DFT results

formula, space group, case, theory, activation energy for interstitial copper hopping [eV]
HoOCl, P4/nmm, -, "r2SCAN (on a learned potential's structures, which DFT didn't relax again where its forces were small, with any size correction from that potential's own relaxations)", 0.83
Be2La2SiO7, No. 113, "ion: Cu, by: interstitial, directions: 1", "r2SCAN (on a learned potential's structures, which DFT didn't relax again where its forces were small, with any size correction from that potential's own relaxations)", 0.88